Simulation summary

## CO on Se's site in free-standing monolayer 2H-MoSe2
r2SCAN+rVV10 + spin-orbit coupling results
remark: such values missed their lab check
transition level above valence band (-1/-2): 2.00 eV
transition level below conduction band (-1/-2): -0.54 eV
transition level relative to the vacuum level (-1/-2): -3.48 eV